DFT results

| Formula | Space group | System | Theory | Mean distance from Ge to its 8 nearest neighbours [Å] | Mean distance from Si to its 8 nearest neighbours [Å] |
|---|---|---|---|---|---|
| monoclinic PdNiSiGe | P2₁ | 2/2 superlattice | PBE | 2.623 | 2.528 |